DFT results

| compound | symmetry | system | theory | result |
|---|---|---|---|---|
| (105) Ba$_4$Hf$_3$O$_{10}$ surface | I4/mmm | outermost layer a half-occupied layer of Ba$_2$O, subsurface O | r2SCAN | Δz of surface O (positive away from the slab center) -0.29 Å; Δz of surface Ba (positive away from the slab center) -0.32 Å |
| (100) A15 trivanadium silicide surface | Pm$\bar{3}$n | outermost layer a half-occupied layer of V, subsurface V$_2$Si | r2SCAN | Δz of surface V (positive away from the slab center) 0.03 Å |